{"formula": "F-covered RuAl(110) (4.0 F/nm² on the terrace)", "case": "etch step *RuF4 + *F → RuF5(g) (the Ru is an adatom, and takes F from the terrace), lateral cell area of 1.00 nm²", "xc": "RPBE//r2SCAN+rVV10", "remark": "not checked against measurements; its electronic state is in doubt; r2SCAN+rVV10's magnetism here may be an artefact", "reaction energy, final state the adsorbed product in its most stable form found [eV]": 1.32}
{"formula": "otherwise bare GaP(110) surface", "case": "reaction H* + H* → H2(g) (recombinative desorption) at two bonded surface atoms (Ga-H and P-H), periodic cell with a 1.25 nm² cross section", "xc": "r2SCAN+rVV10", "remark": "not checked against measurements; a state may be no true minimum", "reaction energy to the adsorbed products, before desorption [eV]": 0.40, "E_des of the gas-phase product [eV]": 0.09}
{"formula": "dimerized Ge(100)-(2×1) with one terminal Ge-H bond per dimer atom", "case": "etch step (*Ge)GeH3 + *Ge-H → *Ge + *Ge + GeH4(g) (GeH4 leaving, with a neighbour's H; once the site has reacted with 2 H2), periodic slab with a lateral area of 1.28 nm²", "xc": "RPBE//r2SCAN+rVV10", "remark": "not checked against measurements; the atom is taken from another neighbour than the equation's", "reaction energy (to the separated products, at the best site found) [eV]": 0.20}
{"formula": "amorphous phase of LaAlO3", "case": "reaction La-O + CH3OH → La-OCH3 + H-O of one molecule with one La-O bond, on average for 3 bonds taken as representative", "xc": "rev-vdW-DF2 on r2SCAN+rVV10 geometries", "remark": "the same calculation in r2SCAN+rVV10 missed its lab check on reaction energies; a learned potential made the glass; the search is unsure in glasses with a metal; many such bonds gave no path; at some sites the attacked bond doesn't fully break; at some sites it includes a lasting rearrangement of the glass", "net reaction energy E_rxn (reference: molecule in vacuum and empty glass matrix, negative values favorable) [eV]": 1.71}
{"formula": "the reaction Zr(CH2)(CH3)Cp2* → Zr(CH3)Cp2* + CH2* on Al-terminated D023-ZrAl3(110)", "xc": "r2SCAN+rVV10//rev-vdW-DF2", "remark": "this method puts whole depositions too far uphill", "energy change of the surface reaction, each species adsorbed on its own [eV]": -0.14}
{"formula": "H-covered Ge(110) surface, apart from the reacting sites", "case": "reaction F* + H* → HF(g) (recombinative desorption) at two top atoms that face each other across a trough (Ge-F and Sn-H), 1.36 nm² slab cell", "xc": "RPBE//r2SCAN+rVV10", "remark": "not checked against measurements", "reaction energy to the separated products [eV]": 1.10, "reaction energy to the adsorbed products, before desorption [eV]": 0.94, "desorption energy of the gas-phase product [eV]": 0.16}
{"formula": "clean anatase TiO2 (001) slab", "case": "etch step (*Cl)2(*O)TiCl2 → the surface without it + TiCl4(g) (TiCl4 leaving; once the site has reacted with 4 HCl), lateral cell area of 1.28 nm²", "xc": "r2SCAN+rVV10", "remark": "not checked against measurements; other bonds change too; the surface is metastable, as it has a lower form", "reaction energy to the separated products [eV]": 2.05, "desorption energy of the volatile product [eV]": 0.95}
{"formula": "bare Ir(111) surface", "case": "reaction NH2* → NH* + H* (ligand's decomposition on a metal; following NH3 → NH2* + H), 1.02 nm² slab cell", "xc": "rev-vdW-DF2//r2SCAN+rVV10", "remark": "not checked against measurements", "reaction energy ΔE [eV]": -0.02}